Calculated properties

1. Cs2Rb2OIBr (I4mm): DFT (PBEsol) shear modulus (Hill average) 4.99 GPa, Young's modulus (Hill average) 13.07 GPa, highest zone-centre vibration of the computed cell 238.0 cm⁻¹, energy of mixing from Cs2Rb2OBr2 and Cs2Rb2OI2 in the I4/mmm structure 2.489 meV/atom, Poisson's ratio (Hill average) 0.310, longitudinal speed of sound in a polycrystal 2.150 km/s
2. HgGa2PbCl4 (C2/m): PET-OMAD-S (machine-learned potential) shear modulus (Hill average) 8.12 GPa, Young's modulus (Hill average) 21.58 GPa, Poisson's ratio (Hill average) 0.329, longitudinal speed of sound in a polycrystal 2.420 km/s, transverse speed of sound in a polycrystal 1.222 km/s, elastic Debye temperature 137.1 K
3. BaIr2Pd (R3m): MACE-MPA-0 (machine-learned potential) shear modulus (Hill average) 29.67 GPa, Young's modulus (Hill average) 78.73 GPa, elastic constant C11 178.7 GPa, elastic constant C12 77.67 GPa, elastic constant C13 33.06 GPa, elastic constant C33 92.04 GPa
4. BaSiF6 (Fm-3m): PET-MAD-S 1.6 (machine-learned potential) shear modulus (Hill average) 11.68 GPa, Young's modulus (Hill average) 32.64 GPa, elastic constant C11 118.3 GPa, elastic constant C12 20.24 GPa, elastic constant C44 1.68 GPa, Poisson's ratio (Hill average) 0.397